Computed values

With r²SCANh, we obtain for LaRhO3 (Pnma) (on the r2SCAN structure) a calculated smallest direct band-gap energy Eg,dir of 1.72 eV. As measured, it has a band gap of 1.35 eV.

With BLYP, we obtain for Bi3O4Cl (C2/c, monoclinic) a heat of formation of -1.24 eV per atom.